Formula, Symmetry, Method, Remark, Net moment [μB/atom]
Ir4Mn, No. 166, N12, not the ground state, 0.18